Simulation summary

When MgSc<sub>2</sub>GeO<sub>6</sub> [R3] is calculated with hybrid DFT (HSE06), the lattice parameter a is 5.162 Å and the c lattice constant is 13.75 Å. We ran hybrid DFT (HSE06) on SiO2 [C2/c] and found that its lattice parameter a is 13.98 Å, its lattice constant b is 5.003 Å and its c lattice constant is 8.856 Å. When Y<sub>3</sub>CuGa<sub>2</sub>Al<sub>3</sub> [P-62m] is calculated with DFT (r2SCAN), the lattice parameter a is 6.947 Å, the c lattice constant is 4.252 Å, the theoretical density is 5.145 g/cm3, the mean distance to the closest neighbouring atom is 2.747 Å and the shortest interatomic distance d<sub>min</sub> is 2.677 Å. We ran DFT (r2SCAN) on a Sr substitutional on K in K<sub>2</sub>H<sub>2</sub>FeOF<sub>5</sub> [C2/c] (1 out of 8) and found that its lattice parameter a is 9.631 Å, its lattice constant b is 7.814 Å, its c lattice constant is 7.893 Å, its average distance from the dopant site to its 7 nearest neighbors is 2.516 Å and its change in cell volume per atom is -0.917 %. When a Cd substitutional on In (next to 4 As) in In<sub>6</sub>PAs<sub>3</sub>Sb<sub>2</sub> [P-4m2] (1 out of 12) is calculated with DFT (r2SCAN), the lattice parameter a is 4.382 Å, the c lattice constant is 18.79 Å, the average distance from the dopant site to its 4 nearest neighbors is 2.655 Å and the change in cell volume per atom is -0.326 %. When La<sub>3</sub>Co<sub>2</sub>Ge<sub>4</sub> [C2/m] is calculated with DFT (r2SCAN), the lattice parameter a is 11.57 Å, the lattice constant b is 4.197 Å and the c lattice constant is 8.266 Å. We ran DFT (r2SCAN) on CoCuIn2 [P6/mmm] and found that its lattice parameter a is 5.248 Å and its c lattice constant is 9.029 Å. When a Ni substitutional on Co in Hf<sub>2</sub>Ir<sub>2</sub>Co<sub>2</sub>InAl [P-4m2] (1 out of 8) is calculated with DFT (r2SCAN), the lattice parameter a is 4.440 Å, the c lattice constant is 6.322 Å, the average distance from the dopant site to its 14 nearest neighbors is 2.911 Å and the change in cell volume per atom is 0.176 %. We ran DFT (r2SCAN) on an Ag substitutional on Zn (next to 4 Al, 4 Ta and 4 Zn) in Ta<sub>2</sub>Zn<sub>3</sub>Al<sub>3</sub> [Pmmm] (1 out of 12) and found that its lattice parameter a is 3.928 Å, its lattice constant b is 3.969 Å, its c lattice constant is 7.795 Å, its average distance from the dopant site to its 12 nearest neighbors is 2.799 Å and its change in cell volume per atom is 0.781 %. When CaTlSbCl<sub>6</sub> [P312] is calculated with hybrid DFT (HSE06), the lattice parameter a is 7.076 Å, the c lattice constant is 6.989 Å, the theoretical density is 3.172 g/cm3, the mean distance to the closest neighbouring atom is 2.738 Å and the shortest interatomic distance d<sub>min</sub> is 2.659 Å. We ran DFT (r2SCAN) on ScTi<sub>2</sub>Al<sub>4</sub> [I4/mmm] and found that its lattice parameter a is 6.730 Å and its c lattice constant is 5.390 Å. We ran DFT (r2SCAN) on a N substitutional on S in CaAg<sub>2</sub>SnS<sub>4</sub> [I-42m] (1 out of 16) and found that its lattice parameter a is 6.306 Å, its c lattice constant is 9.666 Å, its average distance from the dopant site to its 4 nearest neighbors is 2.192 Å and its change in cell volume per atom is -6.265 %. We ran DFT (r2SCAN) on a Na substitutional on Sn in Ruddlesden-Popper Ba<sub>2</sub>SnO<sub>4</sub> [I4/mmm] (1 out of 5) and found that its lattice parameter a is 4.193 Å, its c lattice constant is 13.32 Å, its average distance from the dopant site to its 6 nearest neighbors is 2.248 Å and its change in cell volume per atom is 1.692 %. When NiAg<sub>2</sub>Cu<sub>4</sub> [Cm] is calculated with DFT (r2SCAN), the lattice parameter a is 8.420 Å, the lattice constant b is 3.664 Å, the c lattice constant is 5.940 Å, the theoretical density is 9.680 g/cm3, the mean distance to the closest neighbouring atom is 2.583 Å and the cell angle beta (conventional cell) is 98.33 degrees. When an O substitutional on N (site 6 of 8) in Zn<sub>3</sub>Al<sub>2</sub>Si<sub>3</sub>N<sub>8</sub> [Pm] (1 out of 16) is calculated with DFT (r2SCAN), the lattice parameter a is 5.682 Å, the lattice constant b is 3.028 Å, the c lattice constant is 10.17 Å, the average distance from the dopant site to its 3 nearest neighbors is 1.944 Å and the change in cell volume per atom is 2.918 %. We ran DFT (r2SCAN) on an I substitutional on Te (next to 1 Ag, 1 In and 2 Mn) in AgMnInTe<sub>3</sub> [P1] (1 out of 18) and found that its lattice parameter a is 4.577 Å, its lattice constant b is 6.458 Å, its c lattice constant is 7.871 Å, its average distance from the dopant site to its 4 nearest neighbors is 3.005 Å and its change in cell volume per atom is 1.407 %. We ran DFT (r2SCAN) on Co substituting for Fe (12-fold site) in Fe5Al8 [I-43m] (1 in 10) and found that its lattice parameter a is 8.770 Å, its average distance from the dopant site to its 12 nearest neighbors is 2.580 Å and its change in cell volume per atom is -0.192 %. When a Na substitutional on Hf in Hf<sub>2</sub>ZrIr<sub>9</sub> [P4/mmm] (1 out of 4) is calculated with DFT (r2SCAN), the lattice parameter a is 3.944 Å, the c lattice constant is 11.78 Å, the average distance from the dopant site to its 12 nearest neighbors is 2.771 Å and the change in cell volume per atom is -0.595 %. When a Ge substitutional on In (next to 3 As and 1 Sb) in In<sub>2</sub>Al<sub>8</sub>As<sub>5</sub>Sb<sub>5</sub> [P1] (1 out of 4) is calculated with DFT (r2SCAN), the lattice parameter a is 4.270 Å, the lattice constant b is 7.334 Å, the c lattice constant is 17.43 Å and the change in cell volume per atom is -0.477 %. We ran DFT (r2SCAN) on Ta<sub>2</sub>Nb<sub>4</sub>As<sub>3</sub>P<sub>3</sub> [Cm] and found that its lattice parameter a is 12.09 Å, its lattice constant b is 3.412 Å and its c lattice constant is 10.12 Å. When Al<sub>7</sub>PSb<sub>6</sub> [I-4m2] is calculated with DFT (r2SCAN), the lattice parameter a is 4.300 Å and the c lattice constant is 42.45 Å. We ran DFT (PBEsol) on a (110)-oriented film of Hf<sub>3</sub>Nb<sub>2</sub>C<sub>3</sub>N<sub>2</sub> (thickness t ≈ 9 Å (ordered-cell indices)) and found that its lattice parameter a is 4.497 Å, its lattice constant b is 22.62 Å, its mean distance to the closest neighbouring atom is 2.157 Å and its geometric thickness (center to center of the outermost atoms) is 6.966 Å. When Cu<sub>2</sub>HgSiSSe<sub>3</sub> [Cm] is calculated with hybrid DFT (HSE06), the lattice parameter a is 8.016 Å, the lattice constant b is 8.056 Å, the c lattice constant is 6.725 Å, the theoretical density is 5.913 g/cm3, the mean distance to the closest neighbouring atom is 2.304 Å and the cell angle beta (conventional cell) is 126.1 degrees. When ordered Ge<sub>0.7</sub>Si<sub>0.3</sub> [Cm] is calculated with DFT (r2SCAN), the lattice parameter a is 13.13 Å, the lattice constant b is 3.959 Å and the c lattice constant is 9.694 Å.